Calculated properties

thermal ALD of Ir on Ir(100) from Ir(CH2CHCH2)(CO)3, then H2O, doses: 10 Pa for 2 s then 100 Pa for 10 s, with 5 s purges by a mean-field microkinetic model on r2SCAN+rVV10//rev-vdW-DF2 (worse than guessing on published processes) (remark: this model missed its lab check; the precursor already loosens a ligand as it lands; the model has no sink for the precursor's carbon, so any that stays limits growth; self-limited growth) => net growth per cycle (GPC) of Ir at 300 °C 5.7 atoms/nm²